Simulation summary

Compound & System & Functional & net spin moment [Bohr magnetons] \\
\hline
free-standing graphene with a single C vacancy & in a periodic sheet of 71 atoms & HSE06-D3(BJ) on r2SCAN+rVV10 geometries & 2 \\